Computed values

At the DFT (LDA) level, the PdAu(112̄0) surface (R3̄m) (8.4 Å thin film) shows a mean distance to the nearest neighbour of 2.715 Å, a distance between the film's outermost nuclei of 6.926 Å and a shortest distance between two atoms of 2.675 Å.
At the DFT-PBE level, the (010) surface of PtNiGe2 (Pmc21) (6.1 Å film) shows a mean distance to the nearest neighbour of 2.418 Å, a distance between the film's outermost nuclei of 4.613 Å and a shortest distance between two atoms of 2.404 Å.
At the DFT-PBE level, the Hf₄ZnSi(100) surface (I422) (9.9 Å thin film) shows a mean distance to the nearest neighbour of 2.716 Å, a distance between the film's outermost nuclei of 8.251 Å and a shortest distance between two atoms of 2.631 Å.
At the DFT-PBEsol level, the ScNbGa₂(110) surface (P4/mmm) (6.1 Å thin film) shows a mean distance to the nearest neighbour of 2.820 Å, a distance between the film's outermost nuclei of 4.476 Å and a shortest distance between two atoms of 2.761 Å.
According to DFT-PBE, the (100) surface of LiYAlSi2 (Imm2) (4.0 Å film) has a mean distance to the nearest neighbour of 2.564 Å, a distance between the film's outermost nuclei of 3.010 Å and a shortest distance between two atoms of 2.358 Å.
At the PBE+D3(BJ) level, a 2D form of BiSbBr₆ (R3) (3 layers thick) shows a mean distance to the nearest neighbour of 2.835 Å, a height between the outermost atoms of 16.11 Å and a mean spacing of the layers of 6.393 Å.
According to DFT-r2SCAN, the TiTaSi₄(110) surface (F222) (4.1 Å thin film) has a mean distance to the nearest neighbour of 2.497 Å, a distance between the film's outermost nuclei of 2.315 Å and a shortest distance between two atoms of 2.452 Å.
According to DFT-PBEsol, the (100) surface of paratellurite (TeO₂) (9.6 Å thin film) has a mean distance to the nearest neighbour of 1.898 Å, a distance between the film's outermost nuclei of 9.098 Å and a shortest distance between two atoms of 1.852 Å.
At the DFT-PBE level, the chalcopyrite CuInS₂(110) surface (7.9 Å thin film) shows a mean distance to the nearest neighbour of 2.316 Å, a distance between the film's outermost nuclei of 6.319 Å and a shortest distance between two atoms of 2.213 Å.
According to DFT-PBE, the Mn(111) surface (Fm3̄m) (14.2 Å thin film) (remark: doubtful) has a mean distance to the nearest neighbour of 2.415 Å, a distance between the film's outermost nuclei of 11.98 Å and a shortest distance between two atoms of 2.378 Å.
At the DFT-PBEsol level, the (110) surface of BN (F-43m) (3.8 Å film) shows a mean distance to the nearest neighbour of 1.483 Å, a distance between the film's outermost nuclei of 2.611 Å and a shortest distance between two atoms of 1.452 Å.
At the DFT-PBE level, the WNb(010) surface (Cmmm) (4.6 Å thin film) shows a mean distance to the nearest neighbour of 2.684 Å, a distance between the film's outermost nuclei of 2.299 Å and a shortest distance between two atoms of 2.557 Å.
At the DFT-PBE level, the wurtzite InSb(101̄0) surface (16.2 Å thin film) shows a mean distance to the nearest neighbour of 2.840 Å, a distance between the film's outermost nuclei of 14.13 Å and a shortest distance between two atoms of 2.781 Å.
According to DFT-PBE, the rock salt ZrN(001) surface (Fm3̄m) (6.9 Å thin film) has a mean distance to the nearest neighbour of 2.226 Å, a distance between the film's outermost nuclei of 4.727 Å and a shortest distance between two atoms of 2.155 Å.
At the DFT-PBEsol level, the ordered PtGe₀.₅Si₀.₅(010) surface (Pmc2₁) (12.0 Å thin film) shows a mean distance to the nearest neighbour of 2.413 Å, a distance between the film's outermost nuclei of 10.56 Å and a shortest distance between two atoms of 2.338 Å.
At the DFT-PBE level, the (001) surface of RuRhO4 (P21/c) (5.1 Å film) shows a mean distance to the nearest neighbour of 1.891 Å, a distance between the film's outermost nuclei of 4.042 Å and a shortest distance between two atoms of 1.830 Å.
According to DFT-PBE, the Ca₂NCl(112̄0) surface (P3̄m1) (5.4 Å thin film) has a mean distance to the nearest neighbour of 2.386 Å, a distance between the film's outermost nuclei of 3.823 Å and a shortest distance between two atoms of 2.162 Å.
According to DFT-PBEsol, a (101) slab of BaMn₂P₂ (thickness ≈ 7 Å, Sb substituted for the outermost P) has a mean distance to the nearest neighbour of 2.479 Å, a height between the outermost atoms of 7.048 Å and a distance from a replaced site to the nearest atom of the rest of the film of 2.504 Å.
At the DFT-PBEsol level, the (10-10) surface of PtCdAl2 (P-3m1) (14.2 Å film) shows a mean distance to the nearest neighbour of 2.529 Å, a distance between the film's outermost nuclei of 11.74 Å and a shortest distance between two atoms of 2.423 Å.
According to DFT-PBEsol, a (100) film of RuCo2 (about 9 Å thick ({10-12} on the underlying hexagonal axes), with Rh for the outermost Co) has a mean distance to the nearest neighbour of 2.440 Å, a height between the outermost atoms of 7.929 Å and a distance from a replaced site to the nearest atom of the rest of the film of 2.480 Å.
At the DFT-PBEsol level, the ilmenite-type MgGeO₃(101̄1) surface (8.2 Å thin film) shows a mean distance to the nearest neighbour of 1.867 Å, a distance between the film's outermost nuclei of 7.784 Å and a shortest distance between two atoms of 1.755 Å.
At the DFT-PBE level, the PtGe₂(100) surface (Pnnm) (5.8 Å thin film) shows a mean distance to the nearest neighbour of 2.456 Å, a distance between the film's outermost nuclei of 4.850 Å and a shortest distance between two atoms of 2.453 Å.
At the rev-vdW-DF2 level, a 2D form of beta-MgCl₂ (P3̄m1) (4 layers thick) shows a mean distance to the nearest neighbour of 2.507 Å, a height between the outermost atoms of 20.27 Å and a mean spacing of the layers of 5.838 Å.
According to DFT-PBE, the (010) surface of sanmartinite (ZnWO₄) (17.5 Å thin film) has a mean distance to the nearest neighbour of 1.882 Å, a distance between the film's outermost nuclei of 16.06 Å and a shortest distance between two atoms of 1.801 Å.